formula; symmetry; functional; calculated minimum direct energy gap [eV]
Sc₂CdTe₄; #227; r2SCAN+rVV10; 0.14